Calculated properties

Task: estimate the rev-vdW-DF2 result for the loss of one F atom from adsorbed SiF3 to the Si/Ti-terminated Ti5Si3(0001) surface, leaving SiF2* and F* (remark: the program warned about an electronic state).
Answer: Si-F separation at the saddle point for the dissociating bond 2.37 Å, imaginary frequency of the transition state (magnitude, rigid slab) 55 cm^-1, q_ads(TS), net Bader charge -0.80 e and ZPE correction to Ea,fwd -0.04 eV